crystal; symmetry; theory; result
K2LiNbO4; C2/m; r²SCAN; "n-type DOS effective mass 0.59 m₀; N_c at 300 K 1.1e+19 cm^-3; E_CB2 − E_CB1 1.05 eV; hole eff. mass 22 m₀; density-of-states mass m_d* for holes 15 m₀; valence band effective density of states N_v at 300 K 1.4e+21 cm^-3"
Mg2GeBr6; P-31m; r2SCAN+rVV10; "n-type DOS effective mass 1.2 m₀; N_c at 300 K 3.1e+19 cm^-3; E_CB2 − E_CB1 0.36 eV; hole eff. mass 1.6 m₀; density-of-states mass m_d* for holes 2.0 m₀; valence band effective density of states N_v at 300 K 7.1e+19 cm^-3"
C22H20CoN6O10; P-1; r2SCAN+rVV10; "n-type DOS effective mass 2.4 m₀; N_c at 300 K 9.4e+19 cm^-3; energy difference from the first conduction band to the next with the same spin 0.34 eV; energy separation to the opposite-spin conduction band minimum 0.00 eV; hole eff. mass 35 m₀; density-of-states mass m_d* for holes 8.4 m₀"
Cs3Nd2HoO6 (cesium neodymium holmium oxide); C2/m; r²SCAN; "n-type DOS effective mass 1.1 m₀; N_c at 300 K 3.1e+19 cm^-3; E_CB2 − E_CB1 0.98 eV; hole eff. mass 2.8 m₀; density-of-states mass m_d* for holes 7.0 m₀; valence band effective density of states N_v at 300 K 4.6e+20 cm^-3"
Na3RaAs2 (sodium radium arsenide); Immm; r2SCAN+rVV10; "n-type DOS effective mass 0.59 m₀; N_c at 300 K 1.1e+19 cm^-3; E_CB2 − E_CB1 0.62 eV; hole eff. mass 0.95 m₀; density-of-states mass m_d* for holes 2.3 m₀; valence band effective density of states N_v at 300 K 8.5e+19 cm^-3"
K2NbO3F; I4mm; r²SCAN; "n-type DOS effective mass 1.5 m₀; N_c at 300 K 4.8e+19 cm^-3; E_CB2 − E_CB1 1.71 eV; hole eff. mass 1.7 m₀; density-of-states mass m_d* for holes 3.6 m₀; valence band effective density of states N_v at 300 K 1.7e+20 cm^-3"
K3NpBr6 (potassium neptunium bromide); P2_1/c; r2SCAN+rVV10; "n-type DOS effective mass 18 m₀; N_c at 300 K 1.9e+21 cm^-3; energy difference from the first conduction band to the next with the same spin 0.00 eV; energy separation to the opposite-spin conduction band minimum 0.78 eV; density-of-states mass m_d* for holes 14 m₀; valence band effective density of states N_v at 300 K 1.2e+21 cm^-3"
defect chalcopyrite MnGa2Se4; -; r²SCAN; "n-type DOS effective mass 0.37 m₀; N_c at 300 K 5.8e+18 cm^-3; energy difference from the first conduction band to the next with the same spin 0.40 eV; hole eff. mass 1.7 m₀; density-of-states mass m_d* for holes 2.6 m₀; valence band effective density of states N_v at 300 K 1e+20 cm^-3"